Simulation summary

1. antiferrodistortive SrTiO3, Os atom occupying a Ti lattice site (Os_{Ti}), charge -1, spin 1/2, about C4h symmetry, nucleus: Os with 6 O at 1.99 to 2.02 Å, part of the defect and with the most spin: DFT-HSE06 (remark: transition-metal guests' couplings missed their lab check; some of the distortion may be the host's own; the orbital term is left out, and may be large; the isotropic part lacks core polarization; in a test radical the isotropic part was over 25% off the all-electron value) ¹⁸⁹Os anisotropic hyperfine parameter b (A∥ = a + 2b) -74.4 MHz
2. Ni2Al3 (P-3m1), D513 structure: DFT-r2SCAN Ni Bader charge (8 Al, 3 Ni coordination) -2.64 e, Al Bader charge (5 Ni, 6 Al coordination) 1.72 e, Al Bader charge (6 Ni, 6 Al coordination) 1.83 e
3. Pt at the Cu(111)/TaN(0001) coincidence interface with N-terminated WC-type TaN, one solute atom per 0.66 nm², matched at 4:3 surface cells, rotated by 30°, TaN strained by -0.6% and -0.6%: RPBE (remark: the same calculation in r2SCAN missed its lab check; an idealized interface, with no sites tried inside the TaN; the fracture surfaces are metastable) free-surface minus interface segregation energy per solute atom (Rice-Wang, negative = embrittling), with the solute on the TaN fracture surface 1.39 eV
4. hexagonal La2O3, Sn atom occupying a La lattice site (Sn_{La}), net spin 0 μB at charge +1 and 1 μB at charge 0, in a metastable form at charge 0: DFT-r2SCAN (remark: one charge is never the lowest (negative U); the carrier changes its orbital on the way; one vibration describes it poorly; the host also self-traps holes; from an extrapolated curve; such barriers missed their lab check, and real ones can be far lower) hole capture barrier from Marcus theory (initial charge state 0) 0.09 eV
5. RuTi (Pm-3m), Re migration by the vacancy mechanism, on Ti's site, paired with a vacancy of Ti: optB86b-vdW on r²SCAN geometries (remark: not checked against measurements; activation energies built on it missed their lab check) activation energy for migration in three dimensions 3.51 eV, highest saddle-point energy for solute jumps, relative to the most stable solute–vacancy pair 3.51 eV
6. Ir substituting for one Ru atom 0.8 Å beneath the stepped Ru(10-15) surface: BEEF-vdW on rescaled rev-vdW-DF2 geometries (remark: the same calculation in rev-vdW-DF2 missed its lab check on pure metals) formation energy of substitutional Ir on the Ru site (referenced to the elemental solids) -0.28 eV, energy change on moving the impurity to this site from an equivalent site 3.9 Å below the surface -0.10 eV
7. monoclinic HfO2, F-La pair (F_{O}–La_{Hf}), charge -1, spin 1/2, on the O site with 3 Hf at a mean 2.08 Å, about C1 symmetry, nucleus: F with 2 Hf at 2.12 to 2.20 Å, 1 La at 2.34 Å and 1 O at 2.42 Å, part of the defect, 2.12 Å from the atom with the most spin: r²SCAN on HSE06 geometries (remark: this charge is never the stable one) local spin population from Voronoi analysis 0.010 electrons
8. bare wurtzite ZnO(10-10), etch step (*Br)2(*O)2(*OH)Zn → the surface without it + ZnBr2(g) (ZnBr2 leaving; once the site has reacted with 2 HBr), 1.34 nm² cell: r²SCAN+rVV10 (remark: not checked against measurements; it's only for a move to another site; the saddle may be that of another motion) activation energy 1.52 eV, backward barrier from the adsorbed product state 1.33 eV, overall barrier including desorption (largest rise from any state to a later one) 3.16 eV
9. tetragonal MoSi2 (#139), O bound to the Si vacancy: r²SCAN+rVV10 on rescaled r²SCAN geometries (remark: not checked against measurements) log₁₀ cv for 50% O trapping at 100 °C (cv in vacancies per host atom) -29.7, log₁₀ cv for 50% O trapping at 400 °C (cv in vacancies per host atom) -16.8, log₁₀ cv for 50% O trapping at 800 °C (cv in vacancies per host atom) -10.9
10. bare anatase-phase TiO2 (101) substrate, Cl atom (bonded to Hf, and to Ti of the surface; one of 3 alike) of intact adsorbed HfCl4, coverage 0.86 per nm²: r²SCAN on r²SCAN+rVV10 geometries Bader atomic charge q(Cl) in the electronic ground state -0.61 e, QTAIM charge of Cl in the presence of the core hole, including the hole's charge 0.05 e, Bader electrons gained by the adsorbate upon core-hole creation (overestimates the charge transfer) 0.26, max–min spread in initial-state Cl 2p3/2 chemical shifts among like atoms 0.11 eV
11. otherwise clean germanium (001)-(2×1) surface, reaction Br* + H* → HBr(g) (recombinative desorption) at the two atoms of one dimer (Ge-Br and Sn-H), 2.56 nm² cell: HSE06-D3(BJ)//r²SCAN+rVV10 (remark: not checked against measurements) E_rxn to fully separated products 1.77 eV, reaction energy with products still adsorbed 1.35 eV, energy cost of desorbing the gaseous product from the surface 0.41 eV
12. clean Si-Co-Si trilayer-terminated CoSi2(111), Cl atom (in Cl5W; bonded to W; Cl-W 2.27 Å; one of 2 alike) of reacted WCl6 (split into Cl5W (on Co and Si) and Cl (on Si)), coverage 0.91 per nm²: r²SCAN on r²SCAN+rVV10 geometries (remark: other products may be lower) Bader atomic charge q(Cl) in the electronic ground state -0.47 e, QTAIM charge of Cl in the presence of the core hole, including the hole's charge 0.01 e, Bader electrons gained by the adsorbate upon core-hole creation (overestimates the charge transfer) 0.81
13. Ru2Al3 (I4/mmm), Pt migration by the vacancy mechanism, on Ru's site, paired with a vacancy of Ru: DFT-r2SCAN (remark: not checked against measurements; an upper bound; activation energies built on it missed their lab check) activation energy for migration within the (001) plane 3.42 eV, upper bound on the migration barrier for three-dimensional diffusion 6.95 eV, highest saddle-point energy for solute jumps, relative to the most stable solute–vacancy pair 3.12 eV
14. a shorted capacitor of wurtzite Al0.67Sc0.33N (0001) between Pt(111) electrodes, 8 cation planes thick, ordered alloy with zigzag chains of the rarer cation, fcc Pt strained to fit the film, abrupt single-domain model, with Ti in place of the metal of the electrode's first plane at its top interface, at the bottom electrode: TASK on r²SCAN+rVV10 geometries (remark: the same calculation in r2SCAN+rVV10 missed its lab check; an electrode reconstructed; includes any change in the interface's bonding) electron barrier change ΔΦn upon polarization switching (away from the electrode minus toward it) -0.58 eV
15. 4H-SiC, O interstitial (O_{i}), net spin 1 μB at charge +1 and 0 μB at charge 0, in a metastable form at charge 0: DFT-r2SCAN (remark: from an extrapolated curve; such barriers missed their lab check, and real ones can be far lower) hole capture barrier from Marcus theory (initial charge state 0) 0.17 eV
16. amorphous InGaZnO4 with 6.9 OH per nm², band of the O-H stretch of hydrogen-bonded OH bonded to Si (one mode per cell) at the reacting site after the step O-Si(SiCl3)Cl2* + H2O → O-Si(SiCl3)Cl(OH)* + HCl (earlier: Si2Cl6 binds at O-H and loses Cl as HCl; SiCl3 = trichlorosilyl), 1.2 nm² cell: DFT-PBEsol (remark: one small patch, and a learned potential made the glass; another conformer than in r2SCAN+rVV10; the product may have lower forms) ⟨d⟩ of the stretching bonds 1.025 Å
17. 4H-SiC (P63mc) doped with lead to 3.0×10²¹ cm⁻³ (6.25% of the carbon sites), periodic array of neutral dopants, site beside 4 Si (hexagonal), at the undoped r2SCAN lattice, site symmetry 3m, no spin-orbit coupling: DFT-r2SCAN (remark: not checked against measurements; the structure may be peculiar to so small a cell; another form is close in energy, and other methods may prefer it; the doped cell is a semimetal) valence-band shift ΔEv relative to the undoped crystal, aligned at the host cores -0.346 eV, spectral weight retained by the valence band edge 70 %, lead character of the valence band edge 0.4 %
18. OH-terminated α-quartz SiO2(0001) (9.7 geminal silanols/nm²), etch step (*O)2Si(OH)2 + HF(g) + HF(g) → (*O)2SiF(OH) + HF(g) + H2O(g) (HF replacing OH, with a second HF as the proton's relay), 1.44 nm² cell: ωB97M-V//r²SCAN+rVV10 (remark: r2SCAN+rVV10 missed its lab check on barriers) forward activation barrier starting from the adsorbed reactant 0.82 eV
19. Si–Si bond breaking by F⁻ attack on Si(OH)3-SiH2SiH3 in water (cluster model for Si), 3 further explicit waters, etchant at 1 mol/L, associative path: LC-ωPBE-D3(BJ)/SMD//B3LYP-D4 (remark: this method missed its lab check) Gibbs free energy change from the separated reactants to the product complex at 25 °C -66.3 kJ/mol
20. HfZrO4 (#7), Zn atom occupying a Hf lattice site (Zn_{Hf}), net spin 1 μB at charge -1 and 0 μB at charge -2: HISS + one-dimensional multiphonon theory with HSE06 coupling (remark: one charge is never the lowest (negative U); the host also self-traps holes; from an extrapolated curve; near or past the s-wave limit, so it only shows fast capture; such values missed their lab check badly, and real capture can be far faster) direct MPE hole capture cross section at 300 K (initial charge -2) 9.1e-13 cm²
21. BaTiO3 perovskite with 1 Mg on Ti sites and 1 oxygen vacancy per 8 f.u., lowest arrangement found, stress-free, space group Cm, pseudocubic axes a ≤ b ≤ c, single domain at 0 K and fixed strain: DFT-PBEsol (remark: the same calculation in r2SCAN+rVV10 missed its lab check; the cell is polar, so this may be a frozen ferroelectric's response) lowest principal static dielectric constant 34.2, middle principal value of the diagonalised static permittivity tensor 88.5, maximum static dielectric eigenvalue ε_max 111
22. surface-hydroxylated (0001) α-Al2O3 (areal density of bridging OH = 15.3 nm⁻²), C atom (in CH3AlClO3; bonded to 3 H and O) of the adsorbed product of the step O-AlMeCl* + O3 → O-AlCl(OOOMe)* (earlier: AlMe2Cl monomer binds at O-H and loses Me as CH4), coverage 0.73 per nm²: HSE06 ΔSCF on r²SCAN+rVV10 geometries (remark: not checked against measurements; the product may have lower forms) C 1s photoelectron binding-energy shift ΔEb, taking C bonded to 3 H and Al in gaseous AlCl(CH3)2 as zero 0.60 eV
23. Sb2Te3, Te primary knock-on atom (PKA), tetradymite structure, bonded to 3 Sb, 140-atom cell at 0 K, at r2SCAN+rVV10's lattice, kicked about 3° off the line of one of its bonds, away from that neighbour, 86° from pointing at a bonded neighbour, 122° from the c axis, on a line that passes 1.2 Å from the Te atom 3.7 Å ahead, one trajectory after a recoil of 11.9 eV: r²SCAN molecular dynamics residual Sb vacancy count 0.00, residual Te vacancy count 1, final N_int + N_off-site + N_antisite 2, number of atoms relocated to another lattice site of their own species 0.00, distance between the initial and final positions of the primary knock-on atom (PKA) 3.5 Å
24. Ru(acac)2(CO)2 adsorbed on Al-terminated RuAl(100), acac: acetylacetonate: rev-vdW-DF2 (remark: this method missed its lab check on binding energies) harmonic ΔG_ads at 200 °C, 10 Pa -2.93 eV, harmonic ΔG_ads at 300 °C, 10 Pa -2.59 eV, harmonic ΔG_ads at 400 °C, 10 Pa -2.25 eV